Calculated properties

Calculations on BaScAuTe3 [P2_1/m] with HSE06 hybrid DFT yield a cell volume per atom of 31.2 A^3/atom.